crystal & symmetry & case & functional & remark & result \\
\hline
Ag$_{2}$CaSiS$_{4}$ & Pmn2$_{1}$, #31 & - & TASK & - & optical transition energy (median) 7.598 eV \\
Tl$_{2}$CuNiCl$_{6}$ & P-3m1, #164 & - & PET-OMat-S (machine-learned potential) & without LO-TO splitting & maximum zone-center phonon frequency (no LO-TO splitting) 256 cm-1 \\
WTe$_{2}$ (tungsten telluride) & P-6m2, #187 & under biaxial strain of -1.5% in the (0001) plane & r²SCAN+rVV10 & - & mean atomic volume 25.8 Å³/atom \\
La$_{2}$GaAl$_{4}$Si & Amm2, #38 & - & r2SCAN & - & bulk modulus B$_{0}$ 70 GPa \\
Cu3Au2AgPb2 & Amm2 & - & r2SCAN & - & near-Fermi-level density of states (DOS, window half-width ≈ 0.2 eV) 0.306 states/eV per atom \\
RbRuS$_{2}$ & C2/c, #15 & - & LAK & doubtful: it includes the strain energy of another functional's geometry & formation energy from the elements -0.88 eV per atom \\
Rh$_{3}$Zn & Imm2, #44 & under biaxial strain of +1.5% in the (100) plane & PBEsol & - & near-Fermi-level density of states (DOS, window half-width ≈ 0.2 eV) 0.737 states/eV per atom; Fermi-surface average of v$_{F}$ 3.990 10⁵ m/s; energy relative to the unstrained structure 8.259 meV atom⁻¹; mean in-plane stress (negative in compression) 6.707 GPa \\
Sr$_{2}$LuInTe$_{4}$ & P2/m, #10 & - & PBEsol & - & mean atomic volume 33.3 Å³/atom \\